Calculated properties

[r²SCAN+rVV10] Ti4Co3Cu [Pmmm], +3% shear strain between [100] and [010] (remark: doubtful): magnetic moment per atom = 0.22 μB per atom
[r²SCAN+D3(BJ)] monoclinic ScHOSe [P21/m]: mh* (harmonic average over directions) = 0.665 m0
[r²SCAN-L] hexagonal Mo2Co3Pt [P-6m2]: density of states within about 0.2 eV of the Fermi energy = 0.912 states/eV per atom, DOS spin polarization near EF = -15.73 %, maximum atom-resolved spin moment = 1.502 μ_B
[r2SCAN meta-GGA] monoclinic CaTeO4 [P2/c], lattice fixed to that of CaWO4: lowest q = 0 optical phonon frequency ν_opt (minus sign if imaginary) = 84.52 1/cm, mean electronic dielectric constant ε∞ = 3.541, long-wavelength index of refraction (isotropic average) = 1.882
[rVV10] trigonal Ta2MoSe4Te2 [P3m1], -2.4% axial strain in the [11-20] direction: mean ε_trans = 0.516 %
[PET-OMat-S (machine-learned potential)] YPdP [P63/mmc], +3% biaxial strain in the (0001) plane: V/N = 19.6 Å3/atom
[rSCAN] zinc blende Si0.5Ge0.5 [F-43m], +0.5% axial strain in the [110] direction: V/N = 21.5 Å3/atom
[DFT-LDA] orthorhombic RhPdZnIn [Cmm2]: density of states within about 0.4 eV of the Fermi energy = 0.342 states/eV per atom
[SCAN] orthorhombic Cs4Mg2Cd2As3P [Fmm2] (remark: doubtful: it includes the strain energy of another functional's geometry): enthalpy of mixing ΔH_mix from the P-4m2 end members Cs2MgCdP2 and Cs2MgCdAs2 = 1.672 meV per atom
[PET-OMAD-S (machine-learned potential)] orthorhombic ordered Hf0.5Zr0.5Si [Amm2] (remark: without LO-TO splitting): highest Γ-point phonon frequency = 399 1/cm
[AM05] trigonal Ba2SH2 [P-3m1]: mh* (harmonic average over directions) = 0.673 m0
[mBEEF] monoclinic ZrTe2S [P21/m], lattice fixed to that of TiTe2S: density of states within about 0.2 eV of the Fermi energy = 0.196 states/eV per atom
[DFT (PBEsol)] tetragonal Ba2AlTaO6 [P4/mmm] (remark: without LO-TO splitting): highest Γ-point phonon frequency = 704 1/cm
[r²SCAN+rVV10] rhombohedral Cd2Be2S3Se [R3m]: V/N = 20.1 Å3/atom
[GFN1-xTB (tight binding)] SnSi4Ge2C [Cm], -1.5% biaxial strain in the (001) plane (remark: without LO-TO splitting): highest Γ-point phonon frequency = 639 1/cm
[DFT (PBEsol)] cubic BaMg [Pm-3m]: K0 = 18 GPa